{"formula": "anatase TiO2(001) hydroxylated to 4.7 terminal OH groups/nm²", "case": "surface Ti atom (bonded to 5 O, and to F of the adsorbate; 1.6 Å below the adsorbate-free surface's top heavy atom; one of 2 alike) beside intact adsorbed ClF3, coverage 0.78 per nm²", "xc": "HSE06 ΔSCF on r²SCAN+rVV10 geometries", "remark": "its lab check passed, but had no case like this; the real surface's full reconstruction is left out; partly dissociated, with a bond stretched by over 18%; less sure for a transition metal in a compound", "Ti 2p3/2 core-level shift with respect to the substrate line [eV]": 0.10}
{"formula": "bare C54-TiSi2(001)", "case": "surface Ti atom (bonded to H and 8 Si, and to C of the adsorbate; level with the adsorbate-free surface's top heavy atom; one of 2 alike) beside intact adsorbed Ti(OiPr)4, coverage 0.64 per nm²", "xc": "r²SCAN ΔSCF on r²SCAN+rVV10 geometries", "remark": "its lab check passed, but had no case like this; the thin slab distorts; the surface is metastable, as it has a lower form", "Ti 2p3/2 core-level shift with respect to the substrate line [eV]": 0.44, "Ti 2p3/2 BE shift from the substrate line (initial-state part only) [eV]": 0.82, "final-state relaxation term in BE(Ti 2p3/2) − BE(substrate Ti 2p3/2) [eV]": -0.38}
{"formula": "bare TiN(100)", "case": "surface Ti atom (bonded to 5 N, and to F of the adsorbate; level with the adsorbate-free surface's top heavy atom; one of 4 alike) beside intact adsorbed TiF4, coverage 0.86 per nm²", "xc": "PBEsol ΔSCF on r²SCAN+rVV10 geometries", "remark": "its lab check passed, but had no case like this", "Ti 2p3/2 core-level shift with respect to the substrate line [eV]": 0.16}